Simulation summary

Si2H6 adsorbed on Si(100)-(2×1), with one Cl on each dimer atom, coverage 0.85 per nm², reacted: split into SiH3Cl (with Cl from the surface, unbound) and SiH3 (on Si), 1 Si-Si bond opened | ωB97M-V//r2SCAN+rVV10 (remark: not checked against measurements; other products may be lower) | reactive adsorption energy from the gas (negative if exothermic): -0.62 eV
SiH2I2 adsorbed on the clean anatase TiO2(101) surface, coverage 0.86 per nm², reacted: split into SiH2I (on O and Ti) and I (on Ti), 1 I-Si bond opened | rev-vdW-DF2//r2SCAN+rVV10 (remark: not checked against measurements; other products may be lower) | reactive adsorption energy from the gas (negative if exothermic): -1.37 eV